Simulation summary

formula & space group & method & atomic volume [Å³ per atom] \\
\hline
ordered Al$_{0.25}$In$_{0.5}$Ga$_{0.25}$Se & I222 & PBEsol & 24.3 \\
Nb$_3$VO$_8$ & Immm & r2SCAN & 11.5 \\
YBi2SbS6 & Cm & PBE+D3(BJ) & 24.9 \\
WSSe & P-6m2 & r²SCAN+rVV10 & 19.3 \\